Calculated properties

Calculations on the reaction Si-H + H2O → Si-OH + H2 of one molecule with one Si-H bond in hydrogenated amorphous silicon, with 10% H (modelled as H12Si108) (at one 1.49 Å bond picked as typical, with the attacked Si bonded to H at 1.49, H at 1.49, Si at 2.30 and Si at 2.30 Å, and the leaving H to 1 Si) with PBE0-D3(BJ) on r2SCAN+rVV10 geometries (remark: barely checked against measurements; a learned potential made the glass; some cells of the glass have a lower form; probably about 0.2 eV too low, to judge by coupled cluster on molecules) yield a relative TS energy ΔETS (w.r.t. the gas-phase reactant and guest-free glass) of 1.70 eV.
Calculations on the reaction O-H* + Mo(cht)(CO)3 → O-Mo(CO)3(cht·H)* (Mo(cht)(CO)3 = tricarbonyl(cycloheptatriene)molybdenum) on OH-terminated a-MoO3 (4.1 OH/nm²) as a model for molybdenum native oxide (in-plane cell area 1.46 nm²) with HSE06-D3(BJ)//r2SCAN+rVV10 (remark: r2SCAN+rVV10 missed its lab check on barriers; its electronic state is in doubt; one patch of a glass that a learned potential made) yield a transition-state energy referenced to the reactants at infinite separation of 1.09 eV.
With rev-vdW-DF2//r2SCAN+rVV10, we obtain for the reaction MoO2Cl2 → MoO2Cl* + Cl* at a full inhibitor layer of aniline (bound by aniline + OH* → C6H6N* + H2O; 4.3 per nm²), less one molecule per cell, on amorphous InGaZnO4 surface with an OH density of 6.9 nm⁻² (in-plane cell area 1.16 nm²) (remark: not checked against measurements; one patch of a glass that a learned potential made; the slab has a lower form) a transition-state energy referenced to the reactants at infinite separation of 0.22 eV, an activation barrier from the adsorbed state of 1.03 eV and a ΔE_rxn (separated reactants → adsorbed products) of -0.38 eV.
With HSE06-D3(BJ)//r2SCAN+rVV10, we obtain for the reaction O-H* + Ru(PhEt)(Et-chd) → O-Ru(PhEt)(Et-chd·H)* (Ru(PhEt)(Et-chd) = (1-ethyl-1,4-cyclohexadiene)(ethylbenzene)ruthenium) at a full inhibitor layer of acetic acid (bound by AcOH + OH* → C2H3O2* + H2O; 0.7 per nm²) on methylated a-SiO2 representing SiOCH, with surface densities of 2.8 nm⁻² for Si-CH3 and 1.4 nm⁻² for OH (in-plane cell area 1.45 nm²) (remark: not checked against measurements; one patch of a glass that a learned potential made; the slab may have a lower form) a transition-state energy referenced to the reactants at infinite separation of 1.13 eV, a shift of the transition-state energy by the inhibitor, inhibited less uninhibited surface, each at its best site of 0.63 eV and a ΔE_rxn (separated reactants → adsorbed products) of 0.24 eV.
Calculations on the reaction [C2H3O2]* + Hf(NMe2)4 → NMe2* + [C2H3O2]Hf(NMe2)3* (Hf(NMe2)4 = tetrakis(dimethylamido)hafnium) at a full inhibitor layer of acetic acid (bound by AcOH + OH* → C2H3O2* + H2O; 5.6 per nm²) on native copper oxide modeled as Cu2O(100) with 5.6 bridging OH nm⁻² (in-plane cell area 1.43 nm²) with r2SCAN+rVV10 (remark: not checked against measurements; an unconfirmed saddle) yield a transition-state energy referenced to the reactants at infinite separation of 0.56 eV and an activation barrier from the adsorbed state of 1.15 eV.
Calculations on the reaction [C6H6N]* + Mo(cht)(CO)3 → [C6H6N]Mo(cht)(CO)2* + CO (Mo(cht)(CO)3 = tricarbonyl(cycloheptatriene)molybdenum) at a full inhibitor layer of aniline (bound by aniline + OH* → C6H6N* + H2O; 4.5 per nm²), less one molecule per cell, on amorphous Al2O3 surface with an OH density of 7.2 nm⁻² (in-plane cell area 1.11 nm²) with ωB97M-V//r2SCAN+rVV10 (remark: not checked against measurements; a spectator ligand has slipped on or left its metal; from a constrained structure, not a true saddle; one patch of a glass that a learned potential made; the slab has a lower form) yield a transition-state energy referenced to the reactants at infinite separation of 1.22 eV and an activation barrier from the adsorbed state of 2.01 eV.
Calculations on the reaction Ru(PhEt)(Et-chd) → Ru(PhEt)* + Et-chd* (Ru(PhEt)(Et-chd) = (1-ethyl-1,4-cyclohexadiene)(ethylbenzene)ruthenium) at a full inhibitor layer of bis(dimethylamino)dimethylsilane (bound by SiMe2(NMe2)2 → SiC4H12N* + C2H6N*; 1.1 per nm²) on bare TiN(100) (1.78 nm² cell) with r2SCAN+rVV10 (remark: not checked against measurements; a spectator ligand has slipped on or left its metal; a structure isn't fully relaxed; from a constrained structure, not a true saddle) yield a transition-state energy referenced to the reactants at infinite separation of 1.90 eV and a shift of the transition-state energy by the inhibitor, inhibited less uninhibited surface, each at its best site of 1.80 eV.
With r2SCAN+rVV10, we obtain for the reaction Mo(NtBu)2(NMe2)2 → Mo(NtBu)2(NMe2)* + NMe2* (Mo(NtBu)2(NMe2)2 = bis(tert-butylimido)bis(dimethylamido)molybdenum) at a full inhibitor layer of ethanol (bound by EtOH → C2H5O* + ½ H2; 6.7 per nm²) on clean W(110) (in-plane cell area 1.48 nm²) (remark: not checked against measurements; a higher saddle may lie on the way; an unconfirmed saddle; the inhibitors move aside, over an unknown barrier) a transition-state energy referenced to the reactants at infinite separation of 3.39 eV, an activation barrier from the adsorbed state of 4.20 eV and a shift of the transition-state energy by the inhibitor, inhibited less uninhibited surface, each at its best site of 8.83 eV.
With r2SCAN+rVV10, we obtain for the reaction O-H* + MoO2Cl2 → O-MoO2Cl* + HCl at a full inhibitor layer of trimethoxy(propyl)silane (bound by Si(nPr)(OMe)3 + H* → SiC5H13O2* + CH4O; 2.3 per nm²), less one molecule per cell, on hydroxylated monoclinic ZrO2(-111), with 4.5 bridging OH per nm² (1.33 nm² cell) (remark: not checked against measurements; an unconfirmed saddle) a transition-state energy referenced to the reactants at infinite separation of -2.00 eV, an activation barrier from the adsorbed state of 0.51 eV and a shift of the transition-state energy by the inhibitor, inhibited less uninhibited surface, each at its best site of 0.17 eV.
Calculations on the reaction Si-N + NH3 → Si-NH2 + H-N of one molecule with one Si-N bond in Hf2Si2O5N2 with an amorphous structure (one representative scissile bond of 1.72 Å making angles of 109° and 128° at N, first shells: 2 O and 2 N around the attacked Si, 3 Si around the leaving N) with PBE0-D3(BJ) on r2SCAN+rVV10 geometries (remark: barely checked against measurements; a learned potential made the glass; other bonds change too; probably about 0.2 eV too low, to judge by coupled cluster on molecules; the search is unsure in glasses with a metal; the attacked bond doesn't fully break) yield a relative TS energy ΔETS (w.r.t. the gas-phase reactant and guest-free glass) of 2.08 eV and an activation energy relative to the molecule's lowest-energy state next to the bond of 1.87 eV.
Calculations on the reaction Si-O + NH3 → Si-NH2 + H-O of one molecule with one Si-O bond in organosilicate glass (SiCOH) with two methyl groups to three Si (modelled as Si27C18O45H54) (at one 1.63 Å bond picked as typical, with the attacked Si bonded to 3 O and 1 C, and the leaving O to 2 Si at an angle of 148° to the bond) with r2SCAN+rVV10 (remark: barely checked against measurements; the glass is a bond-switching model; probably about 0.2 eV too low, to judge by coupled cluster on molecules) yield a relative TS energy ΔETS (w.r.t. the gas-phase reactant and guest-free glass) of 1.71 eV and an activation energy relative to the molecule's lowest-energy state next to the bond of 1.91 eV.
Calculations on the reaction [C2H3O2]* + HfI4 → I* + [C2H3O2]HfI3* at a full inhibitor layer of acetic acid (bound by AcOH → C2H3O2* + ½ H2; 7.6 per nm²) on clean Ru(0001) (in-plane cell area 1.57 nm²) with rev-vdW-DF2//r2SCAN+rVV10 (remark: not checked against measurements) yield a transition-state energy referenced to the reactants at infinite separation of 1.50 eV and an activation barrier from the adsorbed state of 1.92 eV.
With r2SCAN+rVV10, we obtain for the reaction Se-Se + HF → Se-F + H-Se of one molecule with one Se-Se bond in GeSe2 with an amorphous structure (at one 2.36 Å bond picked as typical, with the attacked Se bonded to 1 Se and 1 Ge, and the leaving Se to 1 Ge and 1 Se at an angle of 98° to the bond) (remark: barely checked against measurements; a learned potential made the glass; probably about 0.2 eV too low, to judge by coupled cluster on molecules; the attacked bond doesn't fully break; a higher saddle may lie on the way) a relative TS energy ΔETS (w.r.t. the gas-phase reactant and guest-free glass) of 1.91 eV and an activation energy relative to the molecule's lowest-energy state next to the bond of 2.31 eV.
Calculations on the reaction [C2H3O2]* + Hf(MeCp)2Me2 → Me* + [C2H3O2]Hf(MeCp)2Me* (Hf(MeCp)2Me2 = dimethylbis(methylcyclopentadienyl)hafnium) at a full inhibitor layer of acetic acid (bound by AcOH + OH* → C2H3O2* + H2O; 6.7 per nm²) on amorphous HfO2 with 6.7 OH per nm² (1.19 nm² cell) with rev-vdW-DF2//r2SCAN+rVV10 (remark: not checked against measurements; from a constrained structure, not a true saddle; one patch of a glass that a learned potential made) yield a transition-state energy referenced to the reactants at infinite separation of 1.39 eV and an activation barrier from the adsorbed state of 2.12 eV.
Calculations on the reaction Mo(CO)6 → MoC6O6(NH2)* (in which the surface's Si-N bond parts, with what it took from the surface in brackets) at a full inhibitor layer of butyltrihydroxysilane (bound by Si(nBu)(OH)3 + NH2* → SiC4H11O3* + NH3; 3.4 per nm²), less one molecule per cell, on amorphous Si3N4 with 4.3 NH2 and 4.3 NH per nm² (1.16 nm² cell) with optB88-vdW//r2SCAN+rVV10 (remark: not checked against measurements; its edge-sharing tetrahedra may be unusually reactive; one patch of a glass that a learned potential made; the reference layer relaxed to a lower form; the slab has a lower form) yield a transition-state energy referenced to the reactants at infinite separation of 1.12 eV, an activation barrier from the adsorbed state of 2.23 eV, a shift of the transition-state energy by the inhibitor, inhibited less uninhibited surface, each at its best site of 0.21 eV and a ΔE_rxn (separated reactants → adsorbed products) of 0.18 eV.
Calculations on the reaction B-O + H2O → B-OH + H-O of one molecule with one B-O bond in BSG oxide with a 4:15 B-to-Si atomic ratio (simulation cell Si30B8O72) (one site picked for a low-lying product, d(B–O) = 1.37 Å, ∠B–O–B = 130°, attacked B bound to 3 O, leaving O to 2 B) with rev-vdW-DF2 on r2SCAN+rVV10 geometries (remark: barely checked against measurements; the glass is a bond-switching model; probably about 0.2 eV too low, to judge by coupled cluster on molecules) yield a relative TS energy ΔETS (w.r.t. the gas-phase reactant and guest-free glass) of 0.44 eV and an activation energy relative to the molecule's lowest-energy state next to the bond of 0.88 eV.
With r2SCAN on r2SCAN+rVV10 geometries, we obtain for the reaction Si-C + NH3 → Si-NH2 + H-C of one molecule with one Si-C bond in H-free amorphous silicon oxycarbide with 9 at.% C (Si42C10O64 model) (averaged over 3 representative bonds) (remark: barely checked against measurements; the glass is a bond-switching model; probably about 0.2 eV too low, to judge by coupled cluster on molecules) a relative TS energy ΔETS (w.r.t. the gas-phase reactant and guest-free glass) of 3.50 eV.
Calculations on the reaction Si-O + H2O → Si-OH + H-O of one molecule with one Si-O bond in Si2N2O with an amorphous structure (attack at the Si of one SiO3N1 unit, 1.63 Å bond picked for low saddle-point energy, leaving O shared by 2 Si with a bridging angle of 122°) with r2SCAN+rVV10 (remark: barely checked against measurements; a learned potential made the glass; probably about 0.2 eV too low, to judge by coupled cluster on molecules; the attacked bond doesn't fully break) yield a relative TS energy ΔETS (w.r.t. the gas-phase reactant and guest-free glass) of 0.03 eV and an activation energy relative to the molecule's lowest-energy state next to the bond of 0.72 eV.
Calculations on the reaction Ge-O + HF → Ge-F + H-O of one molecule with one Ge-O bond in GeO2 with an amorphous structure (attack on the Ge of an GeO4 unit at one 1.73 Å bond chosen for a low saddle point, leaving O shared by 2 Ge with a bridging angle of 130°) with r2SCAN+rVV10 (remark: barely checked against measurements; a learned potential made the glass; other bonds change too; probably about 0.2 eV too low, to judge by coupled cluster on molecules; the attacked bond doesn't fully break) yield a relative TS energy ΔETS (w.r.t. the gas-phase reactant and guest-free glass) of -0.28 eV and an activation energy relative to the molecule's lowest-energy state next to the bond of 0.41 eV.
Calculations on the reaction CH3(g) + H* → CH4(g) (abstraction by a radical) at a surface N adatom on H-covered 2×2 GaN(0001) with adsorbed N adatoms (in-plane supercell area 1.05 nm²) with rev-vdW-DF2//r2SCAN+rVV10 (remark: r2SCAN+rVV10 missed its lab check on barriers; a higher saddle may lie on the way; the barrier may be largely the molecule's release from another site) yield an apparent barrier referenced to separated reactants of 0.18 eV and a reverse barrier height with respect to the products in their adsorbed state of 0.23 eV.
Calculations on the reaction Si-O + HCl → Si-Cl + H-O of one molecule with one Si-O bond in FSG (SiOF) with 7 at.% F (modeled as Si36F8O68) (attack on the Si of an SiO4 unit at one 1.62 Å bond chosen for a low saddle point, leaving O shared by 2 Si with a bridging angle of 131°) with r2SCAN on r2SCAN+rVV10 geometries (remark: barely checked against measurements; the glass is a bond-switching model; probably about 0.2 eV too low, to judge by coupled cluster on molecules; leaves out any barrier to the bond's final parting; a higher saddle may lie on the way) yield a relative TS energy ΔETS (w.r.t. the gas-phase reactant and guest-free glass) of 1.09 eV and an activation energy relative to the molecule's lowest-energy state next to the bond of 1.20 eV.
With PBE0-D3(BJ) on r2SCAN+rVV10 geometries, we obtain for the reaction Si-CH3 + NH3 → Si-NH2 + CH4 of one molecule with one Si-CH3 bond in a-SiC:H with 42 at.% H (modeled as Si40C44H60) (averaged over 3 representative bonds) (remark: barely checked against measurements; the glass is a bond-switching model; probably about 0.2 eV too low, to judge by coupled cluster on molecules) a relative TS energy ΔETS (w.r.t. the gas-phase reactant and guest-free glass) of 2.62 eV and an activation energy relative to the molecule's lowest-energy state next to the bond of 2.62 eV.
With HSE06-D3(BJ)//r2SCAN+rVV10 with a ωB97M-V cluster correction, we obtain for the reaction Si-H* + SnCl4 → Si-Cl* + SnHCl3 on H–Si(110) (every top-layer Si singly H-terminated) (in-plane cell area 1.25 nm²) (remark: r2SCAN+rVV10 missed its lab check on barriers) a transition-state energy referenced to the reactants at infinite separation of 1.08 eV.
Calculations on the reaction Si-O + H2 → Si-H + H-O of one molecule with one Si-O bond in organosilica glass (SiCOH) with Si:CH3 = 3:1 (model composition Si30C10O55H30) (attack on the Si of an SiO4 unit at one 1.63 Å bond chosen for a low saddle point, leaving O shared by 2 Si with a bridging angle of 126°) with r2SCAN on r2SCAN+rVV10 geometries (remark: barely checked against measurements; the glass is a bond-switching model; probably about 0.2 eV too low, to judge by coupled cluster on molecules) yield a relative TS energy ΔETS (w.r.t. the gas-phase reactant and guest-free glass) of 2.25 eV and an activation energy relative to the molecule's lowest-energy state next to the bond of 2.28 eV.
With optB88-vdW//r2SCAN+rVV10, we obtain for the reaction Mo(CO)6 → Mo(CO)5* + CO* at a full inhibitor layer of pyrrole (bound by pyrrole → C4H4N* + ½ H2; 4.6 per nm²) on clean Mo(110) (in-plane cell area 1.54 nm²) (remark: not checked against measurements; a structure isn't fully relaxed; from a constrained structure, not a true saddle) a transition-state energy referenced to the reactants at infinite separation of 3.30 eV, an activation barrier from the adsorbed state of 4.00 eV and a shift of the transition-state energy by the inhibitor, inhibited less uninhibited surface, each at its best site of 7.61 eV.
Calculations on the reaction MoCl5 → MoCl4* + Cl* at a full inhibitor layer of acetylacetone (enol) (bound by Hacac + OH* → C5H7O2* + H2O; 3.1 per nm²), less one molecule per cell, on amorphous Ta2O5 surface with an OH density of 4.7 nm⁻² (in-plane cell area 1.27 nm²) with r2SCAN+rVV10 (remark: not checked against measurements; from a constrained structure, not a true saddle; one patch of a glass that a learned potential made; the reference layer relaxed to a lower form; the slab has a lower form) yield a transition-state energy referenced to the reactants at infinite separation of -0.93 eV and an activation barrier from the adsorbed state of 0.50 eV.
With r2SCAN+rVV10, we obtain for the reaction MoOCl4 → MoOCl3* + Cl* on model Ru native oxide: disordered RuO2 overlayer on Ru(0001), 3.8 OH per nm² (in-plane cell area 1.57 nm²) (remark: this method missed its lab check on barriers; a lower path may exist; a structure isn't fully relaxed; one patch of a glass that a learned potential made) a transition-state energy referenced to the reactants at infinite separation of -1.63 eV.